HSE06 on r2SCAN geometries gives an O atom (of a hydroxyl; neighbours Zn at 2.02 Å (which has 4 O), Zn at 2.12 Å (4 O), In at 2.15 Å (5 O); H at 0.978 Å; 0.98 Å from the defect) at interstitial H (charge +1; as a hydroxyl; nearest metals Zn at 2.3 Å, Zn at 2.4 Å, In at 2.6 Å, Zn at 2.7 Å and Ga at 2.9 Å) in low-density amorphous structure of InGaZnO4 at 4.75 grams per cubic centimetre (remark: such values missed their lab check; a learned potential made the glass) a ¹⁷O quadrupole coupling constant (C_Q) of -5.71 MHz and an EFG asymmetry parameter η of 0.72.

DFT (LDA) predicts that wurtzite GaN with 25% Sr and 25% Zr on the cation sublattice (stress-free, one quasi-random Ga24Sr12Zr12N48 cell) (remark: the same calculation in r2SCAN+rVV10 missed its lab check) has an ε_∞ perpendicular to c of 6.92 and an ε_∞ parallel to c of 6.91.

r2SCAN+rVV10 gives CoCp(CO)2 adsorbed on Si0.5Ge0.5(100)-(2×1), with one Cl on each dimer atom (coverage 0.82 per nm², intact) (remark: one random arrangement of the alloy) an E_def(surface) of 0.00 eV, an adsorbate deformation energy of 0.00 eV, an interaction energy of the deformed adsorbate and surface of -0.46 eV and a nonlocal dispersion contribution to the adsorption energy of -0.30 eV.

optB88-vdW//rev-vdW-DF2 gives VSi2 (10-13) (P6222, no. 180) (outer planes as cut: V/Si2/Si/V2 at depths of 0.0/0.3/0.6/0.9 Å) (remark: not checked against measurements) a workfunction of 4.6 eV. As measured, VSi2 (P6222) has a work function of 3.2 eV (298 K).

harmonic transition-state theory on rev-vdW-DF2 predicts that CH3O(ads) → CH3(ads) + O(ads) on ε-TaN(10-11) (N termination) (remark: this method missed its lab check on barriers) has a log10 k_f(200 °C) in s⁻¹ of 0.4, a log10 k_f(300 °C) in s⁻¹ of 2.6, a log10 k_f(400 °C) in s⁻¹ of 4.2 and a log10 of the reverse rate coefficient in s⁻¹ per surface site at 300 °C, for unit coverages of the reacting species of -11.1.

DFT-r2SCAN gives skutterudite LaPt4Ge12 (r2SCAN structure) a ballistic conductance per unit area across the (001) plane of 0.425 ×10¹⁵ S/m², a ballistic conductance per unit area across the (110) plane of 0.444 ×10¹⁵ S/m² and a ballistic conductance per unit area across the (111) plane of 0.447 ×10¹⁵ S/m².

DFT-r2SCAN gives brittle cleavage along a (111) sheet of P solutes occupying Cu lattice sites in Cu (Fm-3m, no. 225) (4.52 P per nm² or 1 per 4 primitive cells of the plane, neutral cell, cut between atomic planes 2.06 Å apart, with P on the relaxed surface after cleaving) a workfunction (of the face with P) of 4.6 eV.

DFT-r2SCAN predicts that a carbon-on-nitrogen substitution in 2H-AlN (in its lowest form at each charge) (remark: not checked against measurements) has a lowest eigenvalue of the elastic dipole tensor in charge state 0 (positive for lattice expansion) of 0.7 eV, an intermediate eigenvalue of the elastic dipole tensor in charge state 0 (positive for lattice expansion) of 7.5 eV and a maximum eigenvalue of the elastic dipole tensor P_ij for q = 0 (positive = expansive) of 7.5 eV.